Within GGA-PBE, a (001)-cut slab of titanium disilicide (~9 Å thick) is found to have a density of states within about 0.2 eV of the Fermi energy of 0.774 states/eV per atom.